We ran rev-vdW-DF2//r²SCAN+rVV10 on the reaction Ti(NMe2)3* → Ti(NMe2)2* + NMe2* (further dissociation; following Ti(NMe2)4 → Ti(NMe2)3* + NMe2*; the grafted Ti is bonded to one Ge of the surface) on bare Ge(100)-p(2×2), buckled-dimer reconstruction (A = 1.28 nm² per surface cell) (remark: not checked against measurements; the reference surface isn't in its lowest form) and found that its reaction energy is 2.68 eV and its reaction energy (to the product, at the best site found) is 1.06 eV. When the surface reaction SiH2I2* → SiHI2* + H* over NiSi(111) (Ni/Si termination) at an acac coverage of 1.9 per nm² (1.54 nm² cell, acac: acetylacetonate) is calculated with optB88-vdW//rev-vdW-DF2 (remark: not checked against measurements), the reaction energy (each species adsorbed separately) is -1.04 eV. When the reaction Si-N + HCl → Si-Cl + H-N of one molecule with one Si-N bond in amorphous Si4O5N2 (mean over 3 typical bonds) is calculated with rev-vdW-DF2 on r²SCAN+rVV10 geometries (remark: the same calculation in r2SCAN+rVV10 missed its lab check on reaction energies; a learned potential made the glass; many such bonds gave no path; at some sites the attacked bond doesn't fully break), the reaction energy (from the free gas and the empty glass, negative if favourable) is 0.90 eV. We ran RPBE//r²SCAN+rVV10 on the etch step (*GeF)(*Si)2SiF + H(g) → (*Si)2SiHF + *GeF• (H• breaking the Si-Ge dimer bond, from the Si side) on F-covered Si0.5Ge0.5(100) surface (2×1, 1 F on each dimer atom) (at a site with one Si that starts bonded to F at 1.60, Si at 2.35, Si at 2.36 and Ge at 2.47 Å, whose 2.47 Å bond breaks, 1.22 nm² cell) (remark: not checked against measurements; one random arrangement of the alloy) and found that its reaction energy (from the separated reactants to the product) is -1.57 eV. When the reaction Si2H6* → SiH3SiH2* + H* on Rh(211) precovered with 1.7 acac per nm² (1.78 nm² cell, acac: acetylacetonate) is calculated with r²SCAN+rVV10//rev-vdW-DF2 (remark: not checked against measurements; it may split as it lands; the slab's lower magnetic state isn't used), the reaction energy (each species adsorbed separately) is -2.33 eV. We ran RPBE//r²SCAN+rVV10 on the etch step *Zn + *OH + HF(g) + H2O(g) → *Zn-F + H2O(g) + H2O(g) (HF turning OH into H2O, with H2O as the proton's relay) on hydroxylated wurtzite ZnO(0001), with 5.6 bridging OH per nm² (1.08 nm² cell) (remark: not checked against measurements; the polar slab has an unscreened field) and found that its reaction energy (from the separated reactants to the separated products, at the best site found) is -0.58 eV. When NH3(a) + O(a) → NH2(a) + OH(a) on NiAl(100) (Al-terminated) is calculated with rev-vdW-DF2 (remark: not checked against measurements), the reaction energy (each species adsorbed separately) is -0.55 eV. When the reaction H* + Cl* → HCl(g) (recombinative desorption) at neighbouring atoms of two dimers in one row (Ge-H and Sn-Cl) on otherwise hydrogen-covered germanium (001)-(2×1) surface (A = 2.56 nm² per surface cell) is calculated with HSE06-D3(BJ)//r²SCAN+rVV10 (remark: not checked against measurements), the reaction energy (to the separated products) is 2.13 eV. When the surface reaction Al(N(CH3)2)2(ads) + NiCl2(ads) → Al(N(CH3)2)2Cl(ads) + NiCl(ads) on Al-terminated Ni2Al3(10-11) is calculated with RPBE//rev-vdW-DF2 (remark: this method puts whole depositions too far uphill), the reaction energy (each species adsorbed separately) is -0.59 eV. We ran rev-vdW-DF2 on the reaction cyclo[CH(SiH)CHCHCHCH]* → cyclo[CH(Si)CHCHCHCH]* + H* on Mo/Si-terminated tetragonal MoSi2(110) (remark: not checked against measurements) and found that its reaction energy (each species adsorbed separately) is 0.39 eV. When the reaction C2H2* → 2 CH* on Al-terminated D023-ZrAl3(110) is calculated with RPBE//rev-vdW-DF2 (remark: not checked against measurements), the reaction energy (each species adsorbed separately) is 0.18 eV. When SiH4* dissociation into SiH3* + H* on the Mo(321) surface at an acac coverage of 1.8 nm⁻² (1.67 nm² cell, acac: acetylacetonate) is calculated with RPBE//rev-vdW-DF2 (remark: not checked against measurements; an adsorbed state may be short-lived; it may split as it lands; the layer has a lower arrangement that the search missed), the reaction energy (each species adsorbed separately) is -1.58 eV. We ran rev-vdW-DF2//r²SCAN+rVV10 on the etch step (*Si)2(*SiCl)SiCl + Cl(g) → Si-Cl-Si, with the radical bridging the two atoms whose bond has parted (Cl• breaking the Si-Si dimer bond; doped with As; As in place of a subsurface Si, two bonds from the site) on silicon (100) surface in the 2×1 reconstruction with one chlorine atom at each end of every dimer (simulation cell of 1.18 nm²) (remark: not checked against measurements; a state is metallic, and so sensitive to the k-mesh; for very heavy doping, and the dopant's effect is uncertain by about 0.1 eV; without the halogen atom's spin-orbit coupling) and found that its reaction energy (from the separated reactants to the product) is -1.45 eV. We ran optB88-vdW//rev-vdW-DF2 on AlH(CH3)2F* → AlH(CH3)F* + CH3* on Al/Ru-terminated RuAl(110) (remark: this method puts whole depositions too far uphill) and found that its reaction energy (each species adsorbed separately) is -0.83 eV. When the reaction SiCl3* → SiCl2* + Cl* (further dissociation; following Si2Cl6 → SiCl3* + SiCl3*; the grafted Si is bonded to one N of the surface; SiCl3 = trichlorosilyl) on bare β-Si3N4(0001) (1.50 nm² cell) is calculated with RPBE//r²SCAN+rVV10 (remark: not checked against measurements; other bonds change too; the starting surface has a lower form), the reaction energy is -2.48 eV. When the reaction CH3C(C)CH* → CH2C(C)CH* + H* on Al/Cu-terminated θ-CuAl2(101) is calculated with RPBE//rev-vdW-DF2 (remark: not checked against measurements), the reaction energy (each species adsorbed separately) is 0.65 eV. When the reaction Si-O + CH3OH → Si-OCH3 + H-O of one molecule with one Si-O bond in amorphous SiOCN containing 11 atomic percent hydrogen (modeled as Si40O40N18C10H14) (for one representative 1.6 Å Si–O bond, attacked Si coordinated by 3 O and 1 C, leaving O by 2 Si, Si–O–Si angle 120°) is calculated with rev-vdW-DF2 on r²SCAN+rVV10 geometries (remark: the same calculation in r2SCAN+rVV10 missed its lab check on reaction energies; the glass is a bond-switching model; other bonds change too; the attacked bond doesn't fully break), the reaction energy (from the free gas and the empty glass, negative if favourable) is 1.74 eV. We ran r²SCAN+rVV10 on the reaction In-O + H2S → In-SH + H-O of one molecule with one In-O bond in InGaZnO4 (amorphous) (site: one bond selected for low TS energy, length: 2.09 Å, attacked In neighbours: 5 O, leaving O neighbours: 1 Zn + 2 In, angles to the bond at O: 93°, 132°) (remark: this method missed its lab check on reaction energies; a learned potential made the glass; other bonds change too; the search is unsure in glasses with a metal; the molecule falls apart with next to no barrier; includes a lasting rearrangement of the glass) and found that its reaction energy (from the free gas and the empty glass, negative if favourable) is -0.08 eV. When the reaction Ta-O + HCl → Ta-Cl + H-O of one molecule with one Ta-O bond in Ta2O5 (amorphous) (at a typical Ta–O–Ta linkage of 141°, breaking bond 1.9 Å, target Ta bonded to 6 O, leaving O to 2 Ta) is calculated with r²SCAN+rVV10 (remark: this method missed its lab check on reaction energies; a learned potential made the glass; other bonds change too; the search is unsure in glasses with a metal; the molecule splits at another bond first; the attacked bond doesn't fully break), the reaction energy (from the free gas and the empty glass, negative if favourable) is 0.99 eV. When the ligand transfer Cl* + Hacac → acac* + HCl, which hands acac to a top Hf atom (originally bonded to 4 O and 3 Cl) on chlorinated monoclinic HfO2(-111), with 9.2 Cl per nm² (1.31 nm² cell) is calculated with RPBE//r²SCAN+rVV10 (remark: not checked against measurements; a far lower form of the product probably exists; includes the strain of a crowded layer), the reaction energy (from the separated reactants to the separated products) is 1.16 eV, the reaction energy (from the separated reactants to the adsorbed products, before desorption) is 1.12 eV and the desorption energy of the gaseous product is 0.04 eV. We ran ωB97M-V//r²SCAN+rVV10 on the etch step (*Cl)(*PCl)InCl2 → the surface without it + InCl3(g) (InCl3 leaving; once the site has reacted with 3 Cl2) on bare InP(110) (1.47 nm² cell) (remark: not checked against measurements) and found that its reaction energy (to the separated products) is 1.65 eV and its desorption energy of the gaseous product is 1.65 eV. We ran optB88-vdW//rev-vdW-DF2 on the reaction Hf(CH3O)(MeCp)2(CH3)* + H* → Hf(CH3O)(MeCp)(CH3)* + MeCpH* on Hf/N-terminated HfN(100) (MeCpH: 1-methylcyclopentadiene) (remark: this method puts whole depositions too far uphill) and found that its reaction energy (each species adsorbed separately) is -0.26 eV. When the reaction Ta-N + NH3 → Ta-NH2 + H-N of one molecule with one Ta-N bond in Ta3N5 (amorphous) (single reaction site chosen for low E_TS and low E_product, 2.2 Å bond, first shell of attacked Ta: 6 N, of leaving N: 3 Ta, θ at N = 94° and 172° relative to the bond) is calculated with r²SCAN+rVV10 (remark: this method missed its lab check on reaction energies; a learned potential made the glass; other bonds change too; the search is unsure in glasses with a metal; the attacked bond doesn't fully break), the reaction energy (from the free gas and the empty glass, negative if favourable) is -0.68 eV. When the reaction SiH2Cl2* → SiHCl2* + H* on Si-terminated TaSi2(10-12) precovered with 7.9 Br per nm² (1.53 nm² cell) is calculated with rev-vdW-DF2 (remark: not checked against measurements; the surface itself rearranges; an adsorbed state may be short-lived; it may split as it lands; the layer rearranges into a higher form than its reference, and a lower one may exist; the layer has a lower arrangement that the search missed; may include a further rebuilding of the surface), the reaction energy (each species adsorbed separately) is 0.53 eV.